DFT results

* HfZnIn [P-6m2, no. 187]: DFT (r2SCAN) mean ε2 over 800–2500 nm (interband only, no Drude term) 26